Calculated properties

elementary step CH$_3$C(O)O* + * → CH$_2$C(O)O* + H* on Mo(321); rev-vdW-DF2 (remark: this method missed its lab check); forward activation barrier from the adsorbed reactant 0.83 eV